Simulation summary

| Compound | Space group | Method | Result |
|---|---|---|---|
| Lu3NiO6 | Cmc21 | r2SCAN+U | density 9.08 g cm⁻³; energy above the convex hull of competing phases 75 meV per atom |
| orthorhombic Ag₂PdO₂ (silver palladium oxide) | No. 71 | r2SCAN+rVV10 | density 8.81 g cm⁻³; energy above the convex hull of competing phases 29 meV per atom; cohesive energy Ec 3.64 eV/atom |
| orthorhombic Li₃MnSnP₃ (lithium manganese tin phosphide) | No. 59 | r2SCAN meta-GGA | density 3.19 g cm⁻³; cohesive energy Ec 3.22 eV/atom |
| monoclinic Al₃Na₄O₁₄Si₃ | No. 5 | DFT (PBEsol) | density 2.32 g cm⁻³ |
| trigonal RbVMoCl₆ (rubidium vanadium molybdenum chloride) | No. 149 | r2SCAN+U+rVV10 | density 2.86 g cm⁻³; energy above the convex hull of competing phases 22 meV per atom |
| Sc2(CN2)3 | C2/m | DFT (PBE) | density 2.28 g cm⁻³; energy above the convex hull of competing phases 7 meV per atom; cohesive energy Ec 6.49 eV/atom |
| monoclinic AgS₄ (silver sulfide) | No. 15 | DFT (PBE) | density 2.54 g cm⁻³; energy above the convex hull of competing phases 55 meV per atom; cohesive energy Ec 2.92 eV/atom |
| monoclinic Rb₂CuBr₆ (rubidium copper bromide) | No. 15 | r2SCAN+rVV10 | density 3.72 g cm⁻³; energy above the convex hull of competing phases 79 meV per atom; cohesive energy Ec 2.62 eV/atom |
| trigonal nickel(III) phosphate | No. 152 | r2SCAN meta-GGA | density 3.32 g cm⁻³; cohesive energy Ec 4.94 eV/atom |
| tetragonal CrAlSi (chromium aluminum silicide) | No. 123 | r2SCAN meta-GGA | density 4.63 g cm⁻³; energy above the convex hull of competing phases 48 meV per atom; cohesive energy Ec 4.11 eV/atom; DOS at the Fermi level 0.26 per eV per atom |
| orthorhombic Ca₃TlGe (calcium thallium germanide) | No. 63 | r2SCAN meta-GGA | density 4.45 g cm⁻³; cohesive energy Ec 2.96 eV/atom; DOS at the Fermi level 0.331 per eV per atom |
| orthorhombic KAgCoTe₂ (potassium silver cobalt telluride) | No. 66 | r2SCAN+rVV10 | density 5.48 g cm⁻³; energy above the convex hull of competing phases 60 meV per atom; cohesive energy Ec 3.26 eV/atom |
| monoclinic PoSSe | No. 8 | r2SCAN+D4 | density 6.21 g cm⁻³; energy above the convex hull of competing phases 79 meV per atom |
| orthorhombic RbSrBr₃ (rubidium strontium bromide) | No. 62 | r2SCAN meta-GGA | density 3.54 g cm⁻³; energy above the convex hull of competing phases 9 meV per atom; cohesive energy Ec 3.57 eV/atom |
| orthorhombic calcium plumbate | No. 55 | r2SCAN+rVV10 | density 6.11 g cm⁻³; energy above the convex hull of competing phases -46 meV per atom; cohesive energy Ec 5.13 eV/atom |
| trigonal Ba₃SrTa₂O₉ (barium strontium tantalum oxide) | No. 164 | r2SCAN meta-GGA | density 7.16 g cm⁻³; energy above the convex hull of competing phases -29 meV per atom; cohesive energy Ec 6.57 eV/atom |